DFT results

compound  space group  case  method  result  lab value
Zr$_{7}$Mo(P$_{2}$O$_{7}$)$_{8}$  P$\bar{1}$  -  PBE0  heat of formation -2.7 eV/atom  -
Mg$_{7}$NiO$_{8}$  Fm$\bar{3}$m  -  DFT (r2SCAN)  max. atomic moment 1.64 μB; magnetisation μ$_{0M}$ 0.00 T; FM stabilisation energy against the most favourable competing order -6 meV per magnetic atom  -
rhombohedral LaAlO3  R-3c  neutral O vacancy  hybrid DFT (HSE06)  total magnetic moment difference (cell with one vacancy minus perfect cell) 0.00 μB  -
Cs$_{3}$Bi  Fm$\bar{3}$m  -  hybrid DFT (HSE06)  calculated E$_{g}$ 0.9 eV  band gap = 0.55 eV (β)
AgMg$_{2}$InTe$_{4}$  I$\bar{4}$2m  indium-site cobalt (Co$_{\mathrm{In}}$)  the study of a defect (r2SCAN+rVV10, against HSE06's band edges)  ΔH$_{f}$ of the defect at E$_{F}$ = E$_{VBM}$ + E$_{g}$/2 in its most favorable growth limit 0.87 eV  -
L12 ZrIr$_{3}$  Pm$\bar{3}$m  (111)-oriented surface  RPBE  DFT (RPBE) adsorption energy for O* -0.34 eV; DFT (RPBE) adsorption energy for N* -1.29 eV; RPBE adsorption energy of N relative to that of O -0.949 eV  -
Zr$_{2}$Sb  I4/mmm  (001)-oriented surface  DFT (r2SCAN)  DFT-r2SCAN adsorption energy of atomic fluorine -2.182 eV  -
HfCoGa  P$\bar{6}$2m  (10$\bar{1}$1)-oriented surface  DFT (r2SCAN)  surface energy σ 2.2 J m-2  -
beta-Al2TiO5  Cmcm  -  hybrid DFT (HSE06)  volume per atom 10 Å³ per atom  -
Mn$_{5}$Co$_{6}$Ge  P$\bar{3}$m1  -  DFT (r2SCAN)  calculated density 8.45 g cm⁻³; formation energy with respect to competing phases 46 meV/atom; energy of cohesion 4.20 eV/atom; density of states at the Fermi level 0.56 per eV per atom  -
TlAgTe  Pnma  (100)-oriented surface  the study of adsorption in HSE06+D4 (starting from r2SCAN's structures)  ΔE_O* (HSE06+D4) 2.06 eV; ΔE_S* (HSE06+D4) 0.53 eV; E$_{ads}$(O) − E$_{ads}$(S) (HSE06+D4) 1.529 eV  -
CaIrGa$_{3}$  Pm$\bar{3}$m  -  DFT (r2SCAN)  bulk modulus B$_{0}$ 103 GPa  -